reaction AlCpI2* → AlI2* + (Cp)* on Al/Rh-terminated RhAl(110); harmonic transition-state theory on rev-vdW-DF2 (remark: this method missed its lab check on barriers; a pose with a barely broken bond is lower; close to its periodic image, so may depend on the cell's size; the barrier may be far too high, as the path may not begin at the reactant's lowest pose; only an estimate, as no saddle converged); log10 k_b (s⁻¹ per site, unit coverages) at 300 °C: 3.7
MoF5_ads + AlH3F_ads → MoHF5_ads + AlH2F_ads over Mo(110); harmonic transition-state theory on RPBE//rev-vdW-DF2 (remark: only an estimate, as no saddle converged; a reactant or product has no intact minimum); log10 k_b (s⁻¹ per site, unit coverages) at 300 °C: -1.9
the reaction NbI5* + H* → NbI4* + HI* on Si-terminated NbSi2(10-12); harmonic transition-state theory on RPBE//rev-vdW-DF2 (remark: the surface itself rearranges; further bonds break past the saddle); log10 k_b (s⁻¹ per site, unit coverages) at 300 °C: 3.0
surface reaction MoO2I(a) → MoO2(a) + I(a) on the Si termination of hexagonal MoSi2(10-11); harmonic transition-state theory on RPBE//rev-vdW-DF2 (remark: the surface itself rearranges; the barrier may be too low, as DFT didn't follow the whole path); log10 k_b (s⁻¹ per site, unit coverages) at 300 °C: 7.5
the reaction Co(PF3)2* → Co(PF3)* + PF3* on Co/Si-terminated CoSi(100); harmonic transition-state theory on RPBE//rev-vdW-DF2 (remark: no saddle, as the path falls straight to the products); log10 k_b (s⁻¹ per site, unit coverages) at 300 °C: 11.5
reaction Al(N(CH3)2)(CH3)2* → Al(N(CH3)2)(CH3)* + CH3* on Al-terminated γ-TiAl(110); harmonic transition-state theory on RPBE//rev-vdW-DF2 (remark: no saddle was found on the path); log10 k_b (s⁻¹ per site, unit coverages) at 300 °C: 8.8; log10 of the reactive sticking coefficient at 300 °C: -1.9
bond cleavage in SiH3CH3* yielding CH3* and SiH3* on the Sc/Si-terminated (010) facet of ScSi (axes chosen so that c < a < b); harmonic transition-state theory on optB88-vdW//rev-vdW-DF2 (remark: the same calculation in rev-vdW-DF2 missed its lab check on barriers; the program warned about an electronic state); log10 k_b (s⁻¹ per site, unit coverages) at 300 °C: 7.5
reaction TiCpCl3* + Si* → TiCpCl2* + SiCl* on Si-terminated C49-TiSi2(021) (axes a < c < b); harmonic transition-state theory on optB88-vdW//rev-vdW-DF2 (remark: the same calculation in rev-vdW-DF2 missed its lab check on barriers; the surface itself rearranges; a lower path, on which other bonds change too, may exist; the barrier may be too low, as DFT didn't follow the whole path); log10 k_b (s⁻¹ per site, unit coverages) at 300 °C: -4.5
surface reaction SiI2OCH(CH2N(CH3)2)(CH3)(ads) → dmap(ads) + SiI2(ads) on δ-Ni2Si(100) (Ni termination, b < a < c), dmap: 1-dimethylamino-2-propoxide; harmonic transition-state theory on RPBE//rev-vdW-DF2 (remark: a bond is so stretched that an adsorbate may be little more than its pieces; a lower path, on which other bonds change too, may exist); log10 k_b (s⁻¹ per site, unit coverages) at 300 °C: 4.2
elementary step AlHI* → AlI* + H* at the Al/Ir-terminated (110) surface of IrAl; harmonic transition-state theory on rev-vdW-DF2 (remark: this method missed its lab check on barriers); log10 k_b (s⁻¹ per site, unit coverages) at 300 °C: 10.9
the reaction SiI2(CH3)2* → SiI(CH3)2* + I* on Cu(111); harmonic transition-state theory on optB88-vdW//rev-vdW-DF2 (remark: the same calculation in rev-vdW-DF2 missed its lab check on barriers; an adsorbate has partly split); log10 k_b (s⁻¹ per site, unit coverages) at 300 °C: -2.0
the reaction Cu(CH3CH(CH2)CH3)* + H* → Cu* + CH3CH(CH3)CH3* on Al-terminated θ-CuAl2(001); harmonic transition-state theory on rev-vdW-DF2 (remark: this method missed its lab check on barriers; the surface itself rearranges); log10 k_b (s⁻¹ per site, unit coverages) at 300 °C: 3.5
reaction CHC* → CH* + C* on the Si-terminated tetragonal WSi2(112) surface; harmonic transition-state theory on RPBE//rev-vdW-DF2 (remark: the surface itself rearranges; a much lower path may exist); log10 k_b (s⁻¹ per site, unit coverages) at 300 °C: -0.4
elementary step CH3NH* → CH3N* + H* at the Si/Ti-terminated (0001) surface of Ti5Si3; harmonic transition-state theory on RPBE//rev-vdW-DF2 (remark: the program warned about an electronic state; its magnetic state may differ from rev-vdW-DF2's); log10 k_b (s⁻¹ per site, unit coverages) at 300 °C: -5.3
the reaction NH3* + I* → NH2* + HI* on Al-terminated Al3Ti(110); harmonic transition-state theory on optB88-vdW//rev-vdW-DF2 (remark: the same calculation in rev-vdW-DF2 missed its lab check on barriers); log10 k_b (s⁻¹ per site, unit coverages) at 300 °C: 8.8
BHOH* → BH* + OH* on Ru(0001); harmonic transition-state theory on optB88-vdW//rev-vdW-DF2 (remark: the same calculation in rev-vdW-DF2 missed its lab check on barriers); log10 k_b (s⁻¹ per site, unit coverages) at 300 °C: 5.5
conversion of Al(N(CH3)2)2 and Ta(CH3)3Cl2 into Al(N(CH3)2)2Cl and Ta(CH3)3Cl (all adsorbed) on the aluminum-terminated (110) face of Al3Ta; harmonic transition-state theory on RPBE//rev-vdW-DF2 (remark: the program warned about an electronic state); log10 k_b (s⁻¹ per site, unit coverages) at 300 °C: -2.6
reaction Mo((CH3)3CN)(NH)* → Mo((CH3)3CNH)N* on Mo/N-terminated β-Mo2N(001); harmonic transition-state theory on r2SCAN+rVV10//rev-vdW-DF2 (remark: the same calculation in rev-vdW-DF2 missed its lab check on barriers); lg(k_rev/s⁻¹) at 300 °C: -4.8
the reaction Ir(cod)(Cp)* → Ir(cyclo[CCHCHCHCH])(cod)* + H* on Ir(111), cod: 1,5-cyclooctadiene; harmonic transition-state theory on RPBE//rev-vdW-DF2 (remark: the barrier may be too low, as DFT didn't follow the whole path); log10 k_b (s⁻¹ per site, unit coverages) at 300 °C: -3.2; log10 of the reactive sticking coefficient at 300 °C: -9.8
elementary step *CH3CH2CH3 → *CH3CH2CH2 + *H on the Ni/Si-terminated (010) facet of NiSi in the cell setting with b < a < c; harmonic transition-state theory on RPBE//rev-vdW-DF2; log10 k_b (s⁻¹ per site, unit coverages) at 300 °C: -1.4; log10 of the reactive sticking coefficient at 300 °C: -17.5
Co(acac)2* → Co(CH3C(O)CHC(CH2)O)(acac)* + H* on Co(0001), acac: acetylacetonate; harmonic transition-state theory on RPBE//rev-vdW-DF2 (remark: it probably has a faster way to split); log10 k_b (s⁻¹ per site, unit coverages) at 300 °C: 6.9; log10 of the reactive sticking coefficient at 300 °C: -23.4
reaction W((CH3)3CN)(N(CH3)2)* → W((CH3)3CN)* + N(CH3)2* on W(110); harmonic transition-state theory on RPBE//rev-vdW-DF2 (remark: a bond is so stretched that an adsorbate may be little more than its pieces; a ligand is bound by another atom than usual); log10 k_b (s⁻¹ per site, unit coverages) at 300 °C: 6.6
conversion of Ta(NH)I3* + H* to Ta(NH)I2* + HI* on the N termination of ε-TaN(10-11); harmonic transition-state theory on optB88-vdW//rev-vdW-DF2 (remark: the same calculation in rev-vdW-DF2 missed its lab check on barriers; probably too high; only an estimate, as no saddle converged; a reactant or product has no intact minimum); log10 k_b (s⁻¹ per site, unit coverages) at 300 °C: -4.4
the reaction Ru(C6H6)(chd)* → Ru(cyclo[CCHCHCHCHCH])(chd)* + H* on Ru/Si-terminated CsCl-type RuSi(110), chd: 1,3-cyclohexadiene; harmonic transition-state theory on RPBE//rev-vdW-DF2 (remark: the barrier may be too low, as DFT didn't follow the whole path); log10 k_b (s⁻¹ per site, unit coverages) at 300 °C: 3.1; log10 of the reactive sticking coefficient at 300 °C: -15.3